{"compound": "Pd2 Sc3 Zn1", "space_group": "P4/mmm", "method": "vdW-DF3-opt1", "formation energy [eV per atom]": -0.8}
{"compound": "As3 B4 In3 P4", "space_group": "R3m", "method": "PBEsol", "formation energy [eV per atom]": 0.1}
{"compound": "ordered AlP₀.₅Sb₀.₅", "space_group": "C2/m", "method": "RPA@r2SCAN", "remark": "doubtful: it includes the strain energy of another functional's geometry", "formation energy [eV per atom]": -0.2}
{"compound": "N4 Ta2 Zn1", "space_group": "Fd3̄m", "method": "r2SCAN+D3(BJ)-ATM", "formation energy [eV per atom]": -1.0}